[PW91] Ni in Im-3m: magnetic moment per atom = 0.5 Bohr magnetons per atom; vs experiment: Ni (bcc, Im-3m): saturation moment per atom = 0.52 μB (film under 3.5 nm thick on GaAs(001))
[rev-vdW-DF2] tetragonal Bi2CoNiO6 in P4mm, [001] axis strained by +2%, remaining dimensions unchanged: magnetic moment per atom = 0.1 Bohr magnetons per atom
[revTPSS] orthorhombic VO2 in Pmc2_1, (001)-plane biaxial strain: +4.5% (remark: not the ground state): magnetic moment per atom = 0.0 Bohr magnetons per atom
[PBE] cubic BaLaFe2O6 in Fm-3m: magnetic moment per atom = 0.7 Bohr magnetons per atom
[PBE] orthorhombic TiNiSi3 in Cmmm: magnetic moment per atom = 0.0 Bohr magnetons per atom
[PBEsol] tetragonal CoCuAl2 in P4/mmm, under 2 GPa pressure: magnetic moment per atom = 0.1 Bohr magnetons per atom
[PBE+U] triclinic CaFe2As2O8 in P1: magnetic moment per atom = 0.6 Bohr magnetons per atom
[optB86b-vdW] orthorhombic Sr3Fe2O5 in Immm, (001)-plane biaxial strain: +1% (remark: doubtful): magnetic moment per atom = 0.5 Bohr magnetons per atom